Calculated properties

According to r²SCANh, ordered inverse spinel magnesium orthotitanate has a formation energy per atom of -3.19 eV per atom. In the lab, Mg2TiO4 (Fd-3m) shows a formation enthalpy of -2164 kJ/mol (298 K).

At the r²SCAN+U with independent particles and r²SCAN+U's gap, at 589 nm level, potassium ferrite (KFeO2) [Pna21, orthorhombic] (gap: own, wavelength: 589, thickness: 500) shows a n at 589 nm (for ħω < direct E_g) of 2.01 and a Δn at 589 nm (for hν < direct E_g) of 0.020.

At the r2SCAN meta-GGA level, magnesium perchlorate (Mg(ClO4)2) [C2/m, monoclinic] shows a calculated E_g^dir of 6.61 eV.

According to r2SCAN meta-GGA, Zr3Pd4Cd [Im-3m, cubic] has a net spin moment of 0.00 Bohr magnetons per atom.

According to r²SCAN+rVV10, Tl3BaBr5 [P212121, orthorhombic] has a net spin moment of 0.00 Bohr magnetons per atom.

According to r2SCAN meta-GGA, sodium metasilicate (Na2SiO3) [Cmc21, orthorhombic] (spin-paired calculation) has a formation energy per atom of -2.56 eV per atom. When Na2SiO3 (Cmc21) is measured, the formation enthalpy is -1554.9 kJ/mol, or -2.6859 eV/atom (298 K).

According to PBEsol+DMFT at 600 K, Ca4MnO5 [C2/m, monoclinic] (double counting: following, kelvin: 600) has a magnetic-ion character at the poorer band edge in DMFT, set to 0 if gapless or if a wide band determines the gap of 28 % and a DMFT average long-lived local moment per Mn atom of 4.9 μ_B.

At the DD-r²SCANH with spin-orbit coupling level, CsTlF3 [R-3, rhombohedral] shows a DD-r²SCANH E_g(min. direct) − E_g(fundamental) of 0.51 eV.

At the r2SCAN meta-GGA level, Pa2Mo2O11 [Cmm2, orthorhombic] shows a density of 3.95 g/cc, an E_compound − E_competing phases of 49 meV per atom and a cohesive energy E_c of 6.49 eV per atom.

At the r2SCAN meta-GGA level, Mg3Co5B2 [Pbam, orthorhombic] (spin-paired calculation) shows a formation energy per atom of -0.01 eV per atom.

According to r2SCAN meta-GGA, NiSbO4 [Cmmm, orthorhombic] has a formation energy per atom of -1.28 eV per atom.

According to r2SCAN meta-GGA, Ca2AgZn2P3 [P63/mmc] has a volume of 19.9 Å³ per atom.